Formula  Symmetry  Case  Functional  Remark  Result  observed
monoclinic ordered Sn$_{0.25}$Ge$_{0.75}$ (001) surface  C2/m  21.5 Å film, hydrogen-capped  r2SCAN meta-GGA  -  work function 4.08 eV  -
monoclinic ordered InSe$_{0.5}$S$_{0.5}$  Cm  -  r²SCAN+D3(BJ)  -  computed band gap 1.52 eV  -
TaNb5As3P3  C2  S substituting for P (next to 6 Nb), 1 in 9  DFT (PBE)  doubtful: it includes the strain energy of another functional's geometry  substitution energy -0.14 eV  -
hexagonal platinum silicide Pt$_2$Si$_3$  P6$_3$/mmc  -  DFT (PBE)  -  energy of formation -0.52 eV/atom  -
CoNiGeSi  P21  (100) surface, 9.1 Å film  DFT (PBE)  -  mean distance to the nearest neighbour 2.342 Å; distance between the film's outermost nuclei 7.908 Å; shortest distance between two atoms 2.291 Å  -
monoclinic tantalum tin telluride TaSnTe$_4$  P2/m  nanosheet, 2 layers  vdW-DF-cx  -  computed band gap 0.00 eV  -
AlTaN2O  Cc  (010) surface, 9.2 Å film  B3LYP  -  ionization energy 5.94 eV  -
orthorhombic magnesium zirconium oxide MgZr$_2$O$_5$ (001) surface  Cmcm  15.6 Å film  PBE+rVV10L  doubtful: it includes the strain energy of another functional's geometry  surface energy 1.62 J/m2  -
orthorhombic ordered Sn$_{0.5}$Ge$_{0.5}$Se  Pmc2$_1$  -  rev-vdW-DF2  -  lattice constant a 4.029 Å; lattice constant b 4.449 Å; lattice constant c 11.30 Å; density 5.727 g/cm³; mean distance to the nearest neighbour 2.637 Å; mean spacing of the layers 5.649 Å  -
Na5LiC6  Imm2  -  DFT (PBEsol)  -  static permittivity 7.7  -
monoclinic silicon(IV) oxide (010) surface  Cc  12.8 Å film  DFT-LDA  -  surface energy 1.98 J/m2  SiO2 (phase not stated): mean surface energy 0.287 J/m²
monoclinic niobium diantimonide  C2/m  -  DFT (PBEsol)  -  energy of formation -0.32 eV/atom  -